{"compound": "Al(OH)2 + Cl channel of gas-phase AlCl(OH)2 dissociation", "method": "PBE0-D3(BJ)//ωB97X-D3(BJ)", "remark": "not checked against measurements", "bond dissociation energy at 0 K [eV]": 4.96}